Simulation summary

According to HSE06, Mg2HgAs2 [Ibca] has a theoretical band gap of 0.63 eV.